First-principles data

| crystal | space group | functional | Fermi-surface average of v<sub>F</sub> [10⁵ m/s] | polycrystalline shear modulus in the Voigt-Reuss-Hill approximation [GPa] | isotropic Young's modulus in the Voigt–Reuss–Hill (VRH) scheme [GPa] | second-order elastic constant C<sub>11</sub> [GPa] | second-order elastic constant C<sub>12</sub> [GPa] | second-order elastic constant C<sub>44</sub> [GPa] |
|---|---|---|---|---|---|---|---|---|
| B2 IrAl | Pm-3m | rev-vdW-DF2 | 4.378 | 92.61 | 246.0 | 313.7 | 201.2 | 129.4 |